Formula & Space group & System & Method & Remark & Magnetic moment [μB per atom] & experiment \\
\hline
TlCuMnN2 & P-4m2 & - & DFT (PBEsol) & - & 0.50 & - \\
VCrCl6 & - & freestanding sheet, in-plane uniaxial ε = +1%, ⊥ shortest lattice translation & DFT (PBE) & - & 0.62 & - \\
tetragonal dimanganese antimonide & P4/nmm & AFM, alternating (110) planes & r2SCAN meta-GGA & - & 0.41 & Mn2Sb (P4/nmm): saturation moment per atom 0.624 μB \\
monoclinic MnPO3 & C2/m & - & rev-vdW-DF2 & - & 0.00 & - \\
orthorhombic Mn3FePd3Ni & Imm2 & - & AM05 & not the ground state & 2.01 & - \\
cubic NaMnH3 & Pm-3m & (111) biaxial strain, ε_∥ = +1.5%, ε_⊥ = 0 & HSE06 hybrid DFT & not the ground state & 0.00 & - \\
cubic Tb3Al & Pm-3m & -1% [111] uniaxial strain & DFT (PBE) & - & 4.46 & - \\
orthorhombic La2CrCo2Ga5 & Ibam & - & DFT (PBE) & - & 0.00 & - \\